monoclinic zirconium(IV) oxide, pair made of a Ta atom occupying a Zr lattice site and an O monovacancy, charge 0, spin 1/2, on the O site with 4 Zr at a mean 2.21 Å, about C1 symmetry, nucleus: O with 3 Zr at 2.16 to 2.27 Å and 1 Ta at 2.22 Å, 2.22 Å from the atom with the most spin by r2SCAN on HSE06 geometries (remark: in a test radical the isotropic part was over 25% off the all-electron value) -> ¹⁷O isotropic hyperfine coupling constant -3.44 MHz, ¹⁷O anisotropic hfi parameter (A∥ − a)/2 -2.75 MHz
(111) face of silicon whose topmost atoms each carry a single fluorine atom, Al atom (in C2H6AlCl; bonded to 2 C and Cl, and to F of the surface) of reacted AlMe2Cl (turned into C2H6AlClF (with F from the slab, on Si)), θ = 0.87 nm⁻² by r2SCAN on r2SCAN+rVV10 geometries (remark: an idealized termination; other products may be lower) -> ground-state Bader charge of Al 2.32 e, Bader charge on core-ionised Al, counting the hole's positive charge 2.44 e, Bader electrons gained by the adsorbate upon core-hole creation (overestimates the charge transfer) 0.19
indium monophosphide, Pd atom occupying an In lattice site, net spin moment: 2 μB for charge +1, 3 μB for charge 0 by r²SCAN (remark: the same atoms are lower as another defect; the spin is unsure; such energies were too low in their lab check) -> vertical emission energy for recombination of a conduction band electron with the defect in charge state +1 0.86 eV, vertical photoionization energy for electron emission from charge state 0 1.01 eV, vertical hole photoionization energy of the defect in charge state +1 0.17 eV
SnS-type Si$_{2}$SeTe monolayer, SiSe side up and SiTe side down, initialized with a polar distortion and relaxed by HSE06 on r2SCAN+rVV10 geometries (remark: not checked against measurements; another form is lower than the polar one) -> E$_{V}$ − E$_{vac}$(top) at 0.75 along Γ→X -4.358 eV, conduction band minimum relative to the vacuum above (at 0.17 of the way from Y to S) -3.404 eV
adsorbed H atom on the Si-terminated Mo$_{3}$Si(110) surface precovered with 7.4 CH$_{3}$/nm², surface cell area 1.35 nm² by optB88-vdW//rev-vdW-DF2 (remark: the same calculation in rev-vdW-DF2 missed its lab check on clean surfaces; the layer rearranges into a lower form than its reference) -> formation energy referenced to gas-phase H$_{2}$ -0.19 eV, change in adsorption energy relative to the clean surface (positive = weaker binding) -0.17 eV
amorphous In-Ga-Zn-O (In:Ga:Zn = 1:3:2), O atom (bonded to 1 Ga and 2 Zn; 3.59 Å from the defect) at interstitial H (charge -1; as a hydroxyl; nearest metals Zn at 2.3 Å, Zn at 2.4 Å, Ga at 2.6 Å, In at 2.6 Å and In at 3.0 Å) by r²SCAN (remark: such values missed their lab check; a learned potential made the glass; metals trap two of the electrons, and in HSE06 such forms are almost never as stable as charge +1) -> ¹⁷O quadrupole coupling constant (C_Q) 5.26 MHz, EFG tensor asymmetry 0.46
fluorinated anatase TiO$_{2}$ (101) surface bearing 5.2 terminal F/nm² and 5.2 bridging F/nm², after 1.7 O/nm² were each substituted by 2 F, removal of one surface atom as TiF4(g), 1.16 nm² surface cell by HSE06//r2SCAN+rVV10 (remark: not checked against measurements; a rebuilt layer, which a real surface needn't reach; an upper bound) -> energy cost of removal at the easiest site found, with any ligands abstracted from the surface 0.83 eV
Si-N hydrolysis step in acidic wet etching of SiCN (modeled by the SiF$_{3}$-N(CH$_{3}$)$_{2}$ cluster) with aqueous H$_{3}$O⁺, with 3 extra explicit water molecules and 1 M etchant, via an associative route by DLPNO-CCSD(T)/CBS//B3LYP-D4 plus ωB97M-V/SMD solvation (remark: this method missed its lab check; the change with temperature is unreliable; ωB97M-V's Si-N barriers are far below those from measured etch rates) -> log10 of the reaction rate per bond in 1/s from the Eyring equation at 80 °C with 1 M etchant 4.4, log10 of the reaction rate per bond in 1/s from the Eyring equation at 160 °C with 1 M etchant 4.8
a-Al$_{2}$O$_{3}$ (7.2 OH/nm²), surface O atom (bonded to H and Al, and to Hf of the adsorbate; donating an H bond to O; 0.6 Å below the adsorbate-free surface's top heavy atom) beside intact adsorbed Hf(MeCp)2Me(OMe), θ = 0.45 nm⁻² by HSE06 ΔSCF on r2SCAN+rVV10 geometries (remark: its lab check passed, but had no case like this; one small patch, and a learned potential made the glass; the surface is metastable, as it has a lower form; a bond of the surface opens) -> E$_{B}$(O 1s) (adsorbate-free surface E$_{vac}$ = 0, calibrated to one experimental line) 536.37 eV, O 1s chemical shift referenced to the substrate's own O 1s line 0.37 eV
tausonite (strontium titanium trioxide), K atom occupying a Sr lattice site, Δμ$_{i}$ = 0 for all elements, relative to the elemental phases by rev-vdW-DF2 with HSE06 band edges (remark: the perfect host is probably unstable at 0 K; not checked against measurements) -> formation energy with the Fermi level at midgap 3.48 eV, preferred defect charge q with the electron chemical potential at mid-gap -1 e
amorphous SiO$_{2}$ with a surface OH density of 4.1 nm⁻², band of the Si-O stretch of OH bonded to Si (mixed with the bend of OH bonded to Si; motion of the slab's own bonds; the highest in wavenumber of 3 such; one mode per cell) at the reacting site after the step O-H* + SiMe3Cl → O-SiMe3* + HCl, cell area 1.5 nm² by rev-vdW-DF2 (remark: one small patch, and a learned potential made the glass; the product may have lower forms) -> ⟨d⟩ of the stretching bonds 1.607 angstrom
a shorted capacitor of wurtzite Al0.67Sc0.33N (0001) between Mo(110) electrodes, 8 cation planes thick, ordered alloy with zigzag chains of the rarer cation, bcc Mo strained to fit the film, abrupt single-domain model, with W in place of the metal of the electrode's first plane at its top interface, polarized away from the top interface by PBEsol on r2SCAN+rVV10 geometries (remark: the same calculation in HSE06 missed its lab check) -> electron Schottky barrier height with polarization pointing away from the interface 0.78 eV, Φ$_{n}$ (P pointing toward the interface) 1.17 eV, E$_{F}$ − E$_{V}$ at the interface that the polarisation points away from 2.07 eV, hole Schottky barrier height with polarization pointing toward the interface 1.68 eV